{"formula": "Cu4HgSe6Sn2Te2Zn", "sg": "Cm, monoclinic", "case": "uniaxial strain ∥ [010]: -3%", "xc": "r2SCAN", "energy difference ΔE with respect to the unstrained lattice [meV per atom]": 4.714, "uniaxial stress σ (positive in tension) [GPa]": -1.962}
{"formula": "B20 AlPt", "sg": "P2_13, cubic", "case": "uniaxial strain ∥ [110]: +0.5%", "xc": "MACE-MPA-0 (machine-learned potential)", "energy difference ΔE with respect to the unstrained lattice [meV per atom]": 0.208, "uniaxial stress σ (positive in tension) [GPa]": 0.891}
{"formula": "Pt2S3Se3Sn", "sg": "P3m1, trigonal", "case": "(0001) in-plane biaxial strain of -0.8%", "xc": "rVV10", "energy difference ΔE with respect to the unstrained lattice [meV per atom]": 1.391, "mean biaxial stress (tension positive) [GPa]": -1.277}
{"formula": "paramelaconite (Cu4O3)", "case": "(110) in-plane biaxial strain of -0.8%", "xc": "CHGNet 0.3.0 (machine-learned potential)", "energy difference ΔE with respect to the unstrained lattice [meV per atom]": 0.306, "mean biaxial stress (tension positive) [GPa]": -0.497}
{"formula": "HgP2", "sg": "P63/mmc", "case": "+2% biaxial strain in the (0001) plane", "xc": "rev-vdW-DF2", "energy difference ΔE with respect to the unstrained lattice [meV per atom]": 6.676, "mean biaxial stress (tension positive) [GPa]": 2.240}
{"formula": "AgZn5", "sg": "Cmmm, orthorhombic", "case": "(001) in-plane biaxial strain of -2.4%", "xc": "PBEsol", "remark": "doubtful", "energy difference ΔE with respect to the unstrained lattice [meV per atom]": 8.042}
{"formula": "As5Cu4Y2", "sg": "I4/mmm, tetragonal", "case": "uniaxial strain ∥ [110]: -0.8%", "xc": "PET-MAD-S 1.6 (machine-learned potential)", "energy difference ΔE with respect to the unstrained lattice [meV per atom]": 0.398, "uniaxial stress σ (positive in tension) [GPa]": -0.920}
{"formula": "Bi2KO6Ru", "sg": "R3, rhombohedral", "case": "(0001) in-plane biaxial strain of -3.6%, no out-of-plane cell relaxation", "xc": "PET-OMat-S (machine-learned potential)", "energy difference ΔE with respect to the unstrained lattice [meV per atom]": 31.09, "mean biaxial stress (tension positive) [GPa]": -9.382}